## the reaction CH2CH(CH2)O* → CH2CHO* + CH2* on Mo(110)
harmonic transition-state theory on optB88-vdW//rev-vdW-DF2 results
remark: the same calculation in rev-vdW-DF2 missed its lab check on barriers
log10(kf/s⁻¹) at 200 °C: 8.4
log10(kf/s⁻¹) at 300 °C: 9.3
log10(kf/s⁻¹) at 400 °C: 9.9
log10(k_rev/s⁻¹) at 300 °C, per site at unit coverages: 4.2

## elementary step CH₂C(CH₂)NH* + * → CH₂C(CH₂)N* + H* on θ-CuAl₂(001) with Al termination
harmonic transition-state theory on optB88-vdW//rev-vdW-DF2 results
remark: the same calculation in rev-vdW-DF2 missed its lab check on barriers; the surface itself rearranges
log10(kf/s⁻¹) at 200 °C: 0.2
log10(kf/s⁻¹) at 300 °C: 2.5
log10(kf/s⁻¹) at 400 °C: 4.1
log10(k_rev/s⁻¹) at 300 °C, per site at unit coverages: -0.4

## surface reaction CCHCHCCHO(ads) + O(ads) → CCHCHCCO(ads) + OH(ads) on Rh(211)
harmonic transition-state theory on rev-vdW-DF2 results
remark: this method missed its lab check on barriers
common logarithm of the rate constant of the forward reaction in s⁻¹ per site, at 200 °C and unit coverages: -1.3
common logarithm of the rate constant of the forward reaction in s⁻¹ per site, at 300 °C and unit coverages: 1.3
common logarithm of the rate constant of the forward reaction in s⁻¹ per site, at 400 °C and unit coverages: 3.1
log10(k_rev/s⁻¹) at 300 °C, per site at unit coverages: -1.3

## CH₃NCH₂* -> CH₂NCH₂* + H* on δ-Ni₂Si(100) with Ni termination, in the b < a < c setting
harmonic transition-state theory on rev-vdW-DF2 results
remark: this method missed its lab check on barriers
log10(kf/s⁻¹) at 200 °C: 6.4
log10(kf/s⁻¹) at 300 °C: 7.3
log10(kf/s⁻¹) at 400 °C: 7.9
log10(k_rev/s⁻¹) at 300 °C, per site at unit coverages: 9.8
log10 of the reactive sticking coefficient at 300 °C: 0.0